Ba2HfO4 (space group I4/mmm); B3PW91; calculated smallest direct gap: 5.442 eV
SrSnZr2O6 (space group R3), at 8 GPa; HSE06; calculated band gap: 3.71 eV